We ran ωB97X-D3(BJ) on gaseous C2F2⁺ (doublet, cation of: difluoroacetylene) and found that its zero-point energy E$_{ZP}$ is 0.386 eV, its harmonic wavenumber of the lowest-frequency vibration is 244 1/cm and its highest normal-mode frequency (harmonic) is 2528 1/cm.
We ran ωB97M-V/C-PCM//B3LYP-D4 on the aqueous scission of the silicon–nitrogen bond in Si(NH$_2$)$_3$-N(CH$_3$)$_2$ (a molecular model for SiCN) by HF in the presence of H$_3$O⁺ (explicit solvation by 3 extra waters, 1 molar etchant in preassociated form, associative channel) (remark: this method missed its lab check) and found that its G$_{rel}$ of the reactant complex (RC) at 25 °C, with the infinitely separated reactants set to zero is -60.3 kJ/mol, its G(TS1) − G(separated reactants) for Si–F formation at 25 °C is -52.1 kJ/mol, its Gibbs energy of the addition intermediate at 25 °C measured from the isolated reactants is -138.2 kJ/mol, its Gibbs energy at 25 °C of the second transition state, where the silicon–nitrogen bond breaks, referenced to infinitely separated reactants is -100.8 kJ/mol and its product-complex free energy at 25 °C, referenced to the free reactants is -227.0 kJ/mol.
When substitutional Co in diamond cubic Si (charge 0, spin 1/2, about C3v symmetry, nucleus: Co with 4 Si at 2.31 to 2.33 Å, part of the defect and with the most spin) is calculated with DD-PBE0 on HSE06 geometries (remark: transition-metal guests' couplings missed their lab check; not fully relaxed; may be spin-contaminated; the orbital term is left out, and may be large), the A$_{iso}$(⁵⁹Co) is -53.7 MHz and the ⁵⁹Co dipolar hyperfine term A$_{dip}$ (A$_∥$ = A$_{iso}$ + 2A_dip) is 83.3 MHz.
When HCO adsorbed on Ru(10-15) precovered with 0.6 cymene per nm² (1.69 nm² cell, cymene: p-cymene) is calculated with RPBE//rev-vdW-DF2 (remark: the same calculation in rev-vdW-DF2 missed its lab check on clean surfaces; the search may have missed a lower arrangement of the layer; the clean surface's cell may differ in width), the shift in adsorption energy vs. the clean surface (positive if weaker) is -0.04 eV.
When a F-for-O substitution in rutile GeO$_2$ in P4$_2$/mnm (charge +1, atom: O with 3 Ge at 1.86 to 1.95 Å and 1 F at 2.40 Å, 2.4 Å from the defect) is calculated with PBEsol ΔSCF on r2SCAN geometries (remark: such values missed their lab check), the O 1s XPS chemical shift relative to the defect-free host is 0.68 eV.
When MgPt5P in P4/mmm (r2SCAN structure) is calculated with r2SCAN + SOC + Boltzmann transport with a constant mean free path (remark: the same calculation in r2SCAN missed its lab check), the ordinary low-field Hall coefficient R$_H$ for B ∥ a at 295 K (negative for electrons) is 6.06 ×10⁻¹⁰ m³/C, the normal Hall coefficient at 295 K in a weak magnetic field parallel to c (negative for n-type conduction) is 1.85 ×10⁻¹⁰ m³/C and the direction-averaged initial slope dρ_H/dB of the ordinary Hall resistivity at 295 K (negative if electron-like) is 4.65 ×10⁻¹⁰ m³/C.
We ran HSE06-D3(BJ)//r2SCAN+rVV10 on an inhibitor layer of pinacolborane (bound by HBpin + H* → BC6H12O2* + H2) on a-Si$_3$N$_4$ with an areal density of 4.3 per nm² for NH$_2$ and 4.3 per nm² for NH (supercell area of 1.16 nm²) (remark: r2SCAN+rVV10 missed its lab check on layers' densities and losses; one patch of a glass that a learned potential made; the slab has a lower form) and found that its reaction energy per additional molecule on increasing the coverage from 0 to 0.9 nm⁻² is -1.27 eV, its reaction energy per additional molecule on increasing the coverage from 0.9 to 1.7 nm⁻² is -1.22 eV and its reaction energy per additional molecule on increasing the coverage from 1.7 to 2.6 nm⁻² is -0.63 eV.
We ran unimolecular rate theory on ωB97M-V//PBE0-D3(BJ) on gaseous Mo(CH2CHCH2)Cp(CO)2 (10 Pa in 100 Pa of N2) (remark: this method missed its lab check on main-group rates; a ground state's spin is unsure) and found that its log10 of an upper bound on the total one-step unimolecular decomposition rate in s⁻¹ at 100 °C is -7.6, its log10 of an upper bound on the total one-step unimolecular decomposition rate in s⁻¹ at 200 °C is -2.1, its log10 of an upper bound on the total one-step unimolecular decomposition rate in s⁻¹ at 300 °C is 1.5, its log10 of an upper bound on the total one-step unimolecular decomposition rate in s⁻¹ at 400 °C is 4.0 and its T at which k$_{uni}$,max = 0.01 s⁻¹ (upper bound, all one-step unimolecular decomposition channels) is 200 °C.
When the fourth transition state in the aqueous cleavage of the Si-Ge bond of SiH(OH)2-GeH3 (a cluster model of SiGe) by water (3 further explicit waters, in pure water, associative path; at this point: H transfer) is calculated with ωB97M-V/SMD//B3LYP-D4, the partial charge on the central Si from IAO population analysis is 1.70 e and the leaving Ge atom charge (IAO) is -0.17 e.
When Al(CH3)3 adsorbed on the bare GaP(110) surface (intact molecule, surface coverage 0.80 nm^-2) is calculated with HSE06-D3//r2SCAN+rVV10 (remark: the same calculation in r2SCAN+rVV10 missed its lab check), the adsorption energy relative to half a TMA dimer in the gas phase is -1.07 eV.
When the aqueous equilibrium [Zn(H2O)6]²⁺ + CHO2⁻ ⇌ [Zn(CHO2)(H2O)5]⁺ + H2O (ligand, in any protonation state: formate) is calculated with ωB97M-V/SMD//B3LYP-D4 with no outer waters (remark: this method missed its lab check; the method's mean absolute error on like measurements is 8.1 log units), the base-10 logarithm of the binding constant K at 25 °C is 5.9 and the Δ$_r$G° at 25 °C is -33.7 kJ/mol.
When (001)-oriented polar orthorhombic Hf$_{0.5}$Zr$_{0.5}$O$_2$ (space group Pca2_1) between short-circuited nitrogen-terminated NbN(111) electrodes (8 cation planes thick, ordered alloy, rock-salt NbN strained to fit the film, abrupt single-domain model, polarization counted from cubic fluorite, planes counted from the interface that the polarization points away from) is calculated with r2SCAN+rVV10 (remark: not checked against measurements; an electrode reconstructed), the average atoms-in-molecules (AIM) charge per cation in cation layer 7 is 2.67 e and the average atoms-in-molecules (AIM) charge per cation in cation layer 8 is 2.60 e.
We ran B2GP-PLYP-D3(BJ)//ωB97X-D3(BJ) on the gas-phase ion-pair formation e⁻ + HCOOMe → CH3OCO⁺ + H⁻ + e⁻ (parent molecule: methyl formate) (remark: not checked against measurements) and found that its thermochemical reaction threshold ΔE(0 K) is 10.92 eV.
When RuO4 adsorbed on a full inhibitor layer of benzotriazole (bound by benzotriazole + OH* → C6H4N3* + H2O; 2.1 per nm²), less one molecule per cell, on amorphous SiO$_2$ surface bearing 4.1 OH groups per nm² (supercell area of 1.45 nm²) is calculated with r2SCAN+rVV10 (remark: not checked against measurements; one patch of a glass that a learned potential made; the reference layer relaxed to a lower form; the slab has a lower form), the molecular adsorption energy (negative if bound) is -0.49 eV.
When the reaction SiHN(C(CH3)(NCH(CH3)2))(CH(CH3)2)* → SiN(C(CH3)(NCH(CH3)2))(CH(CH3)2)* + H* on Co(0001) is calculated with r2SCAN+rVV10//rev-vdW-DF2 (remark: the same calculation in rev-vdW-DF2 missed its lab check; its magnetic state may differ from rev-vdW-DF2's), the transition-state energy relative to the adsorbed reactant is 0.71 eV.
When the initial uptake of tetrakis(dimethylamido)hafnium after the inhibitor trichloro(propyl)silane (100 Pa; a full layer wherever it stays) on bare W(110) versus amorphous Si$_3$N$_4$ with 4.3 NH$_2$ and 4.3 NH per nm² (gas-phase precursor at a pressure of 10 Pa) is calculated with transition-state theory on r2SCAN+rVV10 (no better than guessing on published processes) (remark: this method missed its lab check on sticking probabilities; first steps on ideal surfaces, not a film's selectivity; one patch of a glass that a learned potential made; the slab has a lower form; this approach missed its lab check on selectivity; uptake on Si3N4 is rough; uptake on W(110) is rough), the log10 of the W(110)/Si$_3$N$_4$ uptake rate ratio at 150 °C is 31.3.
When a vacuum-separated Hf$_{0.5}$Zr$_{0.5}$O$_2$ (010) slab containing 6 cation layers and constructed from the monoclinic structure (space group P21/c) (27 Å² in-plane cell with alternate Hf and Zr layers, 1 O removed and 1 NH substituted at each of the two surfaces) is calculated with one-shot HSE06 on r2SCAN+rVV10 orbitals and geometries (remark: this method missed its lab check; sensitive to the arrangement of H; the k-mesh can miss a band edge), the ionisation potential from the bulk valence band maximum averaged over the two faces is 7.76 eV.
When an O vacancy near the interface of amorphous Al2O3 on amorphous SiO2 (0.6 Å into the amorphous Al2O3 from interface 1, at a site bonded to 1 Al + 1 Si) is calculated with r²SCAN (remark: one site in one model; a metastable level in HSE06; the same calculation in HSE06 missed its lab check), the ε(+1/0) − E$_{VBM}$, a-Al$_2$O$_3$ is 1.26 eV.
When TaN in P-62m is calculated with rev-vdW-DF2, the minimum N-N distance is 2.779 Å, the closest N-Ta contact is 2.046 Å and the minimum Ta-Ta distance is 2.913 Å.
When tetragonal Pd$_5$ZnP in P4/mmm ((100) single crystal, transport along [010], fully diffuse surface scattering (p = 0)) is calculated with r2SCAN + a Boltzmann size-effect model (remark: not checked against measurements; its bulk resistivity comes from a calculation that missed its lab check), the 295 K resistivity of a square nanowire, 5 nm × 5 nm cross-section is 42.1 μΩ·cm, the 295 K resistivity of a square nanowire, 10 nm × 10 nm cross-section is 27.3 μΩ·cm and the 295 K resistivity of a square nanowire, 20 nm × 20 nm cross-section is 19.8 μΩ·cm.
When the breakup of the loosely bound anionic complex CHFClI⁻ into free H⁻ and neutral CFClI in vacuum is calculated with ωB97M-V//ωB97X-D3(BJ) (remark: not checked against measurements), the ΔE of dissociation at 0 K is 4.63 eV.
We ran r2SCAN + SOC + Boltzmann transport with a constant mean free path on Cr3Si-type V$_3$As (r2SCAN-optimized geometry) (remark: not checked against measurements) and found that its three-axis average of the transverse orbital MR at a field-mean free path product of 100 T nm is 4.4 %, its three-axis average of the transverse orbital MR at a field-mean free path product of 1000 T nm is 95 %, its orbital contribution to the longitudinal magnetoresistance at Bλ = 100 T nm, averaged over x, y and z is 1.3 % and its orbital contribution to the longitudinal magnetoresistance at Bλ = 1000 T nm, averaged over x, y and z is 16 %.
We ran LDA on r2SCAN+rVV10 geometries on an unsupported (101) nanosheet comprising 6 cationic layers of t-HfO$_2$ (P42/nmc) (indices referred to a 3.6 × 3.6 × 5.2 Å cell, clean surfaces, 2 Sc substituting for Hf and 1 O vacancy per 45 Å² surface cell, dopants in the top cation layer) (remark: the same calculation in r2SCAN+rVV10 missed its lab check; includes the doped film's leaving its phase; includes the doped film's leaving its phase with the dopants in the middle) and found that its segregation energy from the film's middle (negative if favorable) is -0.336 eV per Sc.
When gaseous GaCl3(NMe3)⁻ (doublet, anion of: trichloro(trimethylamine)gallium) is calculated with ωB97X-D3(BJ), the Hirshfeld charge on Ga is 0.22 e, the Hirshfeld charge per Cl atom is -0.40 e, the Hirshfeld charge on the trimethylamine ligand is -0.01 e, the Hirshfeld N$_α$ − N$_β$ for the Ga atom is 0.53, the Hirshfeld spin population on each Cl atom is 0.15 and the Hirshfeld spin population on the trimethylamine ligand is 0.02.
We ran optB88-vdW//rev-vdW-DF2 on the reaction CH3CCH* → CH3CC* + H* on Cu(111) (remark: not checked against measurements) and found that its ΔE$_{rxn}$ (species adsorbed separately) is 0.43 eV.
When the reaction OH* + EtSH → SEt* + H2O (EtSH = ethanethiol) on amorphous Al$_2$O$_3$ surface bearing 7.2 OH groups per nm² (supercell area of 1.11 nm²) is calculated with r2SCAN+rVV10 (remark: not checked against measurements; one patch of a glass that a learned potential made; other bonds change too; the slab has a lower form), the ΔE$_r$ for forming the adsorbed products from the non-interacting reactants is -0.18 eV, the reaction energy to the fully separated products, referenced to the separated reactants is 0.97 eV and the ΔE$_{des}$ (gaseous product) is 1.15 eV.
We ran HSE06 band edges on the r2SCAN+rVV10 line-up on a short-circuited WSi$_2$(001)/HfO$_2$(001)/WSi$_2$(001) capacitor with a ferroelectric Pca2_1 film and Si-terminated electrodes (8 cation planes thick, tetragonal WSi2 strained to fit the film, abrupt single-domain model, polarization counted from cubic fluorite) (remark: this method missed its lab check) and found that its electron Schottky barrier height with polarization pointing away from the interface is 2.33 eV, its electron SBH at the interface on the head side of the polarization vector is 2.99 eV, its hole Schottky barrier height with polarization pointing away from the interface is 3.87 eV and its depth of the valence-band maximum below the electrode Fermi level (P toward the interface) is 3.21 eV.
When an H atom (neighbours In at 1.78 Å (which has 4 O), In at 2.25 Å (5 O); nearest O at 2.52 and 2.58 Å) at an O vacancy holding one H (charge +1; as H on metal; the missing O was bonded to 4 In; nearest metals In at 1.8 Å, In at 2.6 Å, In at 2.6 Å, In at 3.6 Å and In at 3.6 Å) in amorphous In$_2$O$_3$ is calculated with r²SCAN (remark: such values missed their lab check, which had only other elements; a learned potential made the glass; includes a lasting rearrangement of the glass), the C_Q (e²qQ/h) of ²H is 0.046 MHz and the EFG asymmetry parameter η is 0.37.
When hexagonal SrPt$_3$Al$_2$ in P6/mmm is calculated with r2SCAN + SOC (remark: not checked against measurements; the lattice has imaginary phonons at 295 K in one or more functionals), the A$_{FS}$ (sum of spin-up and spin-down) is 17.0 Å⁻², the average Fermi velocity is 9.92 ×10⁵ m/s and the DOS at E$_F$ is 0.224 states/(eV atom).
We ran HSE on a H interstitial paired with the N self-interstitial in α-GaN (lowest-energy structure taken separately for each charge) (remark: the pair may not be bound; not checked against measurements) and found that its minimum principal component of the elastic dipole tensor, charge state +2, Fermi level at the valence band maximum (positive for expansion) is 14.2 eV, its middle eigenvalue of the elastic dipole tensor, charge state +2, E$_F$ at the valence band maximum (positive for lattice expansion) is 17.9 eV and its highest principal component of the elastic dipole tensor, P$_{max}$ (charge state +2, Fermi level at the valence band maximum, positive for expansion of the host) is 28.1 eV.
When HI/(2×2)-O/Ir(111) with a quarter monolayer of fcc-site O (intact molecule, surface coverage 0.98 nm^-2) is calculated with vdW-DF2 (remark: at best metastable, as a reacted form is lower in r2SCAN+rVV10), the shortest bond from adsorbate I to surface Ir is 2.96 Å.
When an O atom (neighbours Ga at 1.87 Å (which has 4 O), Zn at 2.02 Å (4 O), Zn at 2.05 Å (4 O), Ga at 2.13 Å (4 O); 2.53 Å from the defect) at an O vacancy holding two H (charge 0; as two H on metals; the missing O was bonded to 2 In, 1 Ga and 1 Zn; nearest metals Ga at 1.7 Å, Zn at 2.1 Å, In at 2.5 Å, In at 2.8 Å and Ga at 2.9 Å) in low-density a-InGaZnO$_4$ (ρ = 5.53 g/cm³) is calculated with HSE06 ΔSCF on r2SCAN geometries (remark: not checked against measurements; a learned potential made the glass), the O 1s binding energy relative to the average for oxygen in the defect-free film is 0.10 eV.